DFT results

compound, space group, case, method, remark, result
Mo(NH2)(HF)F2* on the Mo/N-terminated β-Mo2N(001) surface, -, -, rev-vdW-DF2, "some starts fell apart, so it may be short-lived", longest intra-adsorbate N-H bond length 1.03 Å
isolated neutral N–Os atom pair, -, "head-on impact, CM-frame energies, lowest electronic state obtained", scalar-relativistic LDA, not checked against measurements, turning-point distance for a collision energy of 300 eV 0.661 Å; turning-point distance for a collision energy of 1000 eV 0.4629 Å; turning-point distance for a collision energy of 3000 eV 0.3125 Å
Si vacancy on the Si-terminated (111) surface of CsCl-type RuSi, -, most stable bulk-truncated termination, RPBE + transition-state theory with r²SCAN vibrations, the same calculation in r2SCAN missed its lab check on pure metals' adatoms; this ideal face wouldn't be stable in equilibrium, log10 of the defect diffusion coefficient in cm²/s at 300 °C -5.9; decimal logarithm of the thickness-weighted surface mass diffusivity δD in cm³/s at 100 °C in the stoichiometric crystal -35.7; decimal logarithm of the thickness-weighted surface mass diffusivity δD in cm³/s at 300 °C in the stoichiometric crystal -26.3; decimal logarithm of the thickness-weighted surface mass diffusivity δD in cm³/s at 400 °C in the stoichiometric crystal -23.7
CO2* dissociation to CO* + O* on O/Rh(211) with an initial coverage of 15.0 O atoms/nm², -, cell cross-section 1.07 nm^2, rev-vdW-DF2, "this method missed its lab check on clean surfaces' barriers; an adsorbed state may be short-lived; the barrier may be too high, as the path starts above the reactants' lowest state; the layer rearranges into a higher form than its reference, and a lower one may exist; the search may have missed a lower arrangement of the layer", reverse reaction barrier with respect to separately adsorbed products 0.58 eV
interstitial N2 in amorphous InGaZnO_x (In:Ga:Zn = 3:1:1), -, "site beside a cavity, molecular N2 when q = 0, no metal–N bond at either end, n-type limit with E_F at the CBM, vs. N2 gas", DD-PBE0, a learned potential made the glass; not checked against measurements; without dispersion; one site in one model, ΔE_f (charge 0) 1.07 eV
splitting of adsorbed CHC into adsorbed C2 and one hydrogen adatom on the nitrogen-terminated (10-11) plane of epsilon-phase TaN, -, -, rev-vdW-DF2, not checked against measurements, "reaction energy E_rxn, non-interacting separate adsorbates -0.42 eV"
"fluorinated ZnO(10-10) in the wurtzite structure, 11.9×10¹⁴ F/cm²", -, "reaction Zn(tfac)* + F* → Zn vacancy + ZnF(tfac)(g) (tfac = trifluoroacetylacetonate) at a top Zn atom (originally bonded to 4 F and 1 O), 1.34 nm^2 surface supercell", HSE06-D3(BJ)//r²SCAN+rVV10, "not checked against measurements; the surface is metastable, as it has a lower form", E_des(etch product) 2.38 eV
amorphous SiO2 with 4.1 OH/nm², -, "reaction O-H* + GeCl4 → O-GeCl3* + HCl, simulation cell cross-section 1.45 nm²", HSE06-D3(BJ)//r²SCAN+rVV10, r2SCAN+rVV10 missed its lab check on barriers; a higher saddle may lie on the way; one patch of a glass that a learned potential made; the slab has a lower form, apparent barrier (transition state vs. separated reactants) 0.41 eV
Si2N2O, Cmc21, "titanium-on-silicon substitution, charge -1, spin 1/2, about C1 symmetry, nucleus: Si with 1 O at 1.63 Å and 3 N at 1.67 to 1.74 Å, 3.23 Å from the atom with the most spin", r²SCAN on HSE06 geometries, -, Voronoi atomic spin population ρ 0.008 electrons
gas-phase electron-impact dissociative ionization e + GaF2Cl → GaFCl⁺ + F + 2e, -, -, PBE0-D3(BJ)//ωB97X-D3(BJ), not checked against measurements, 0 K thermochemical limit for the reaction 13.65 eV
dissociation of Si(CH3)3(OC(CF3)(CHC(CF3)(O)))* into Si(CH3)2(OC(CF3)(CHC(CF3)(O)))* and CH3* on Ir(111), -, -, rev-vdW-DF2, -, "length of the breaking Si-C bond in the transition state 2.02 Å; absolute value of the transition-state imaginary frequency, frozen slab 221 cm^-1; transition-state net Bader charge of the adsorbate -0.59 e; ZPVE correction to the forward barrier height -0.04 eV"
clean molybdenum (110) surface, -, "reaction Ru(EtCp)2 → C14H17Ru* + H* (by C-H scission; Ru(EtCp)2 = bis(ethylcyclopentadienyl)ruthenium) at a full inhibitor layer of aniline (bound by aniline → C6H6N* + ½ H2; 2.6 per nm²), less one molecule per cell,, simulation cell cross-section 1.54 nm²", r²SCAN+rVV10, -, d(C–H) of the reacting pair at the TS 1.42 Å; d(H–Mo) of the reacting pair at the TS 2.34 Å; d(C–Mo) of the reacting pair at the TS 3.37 Å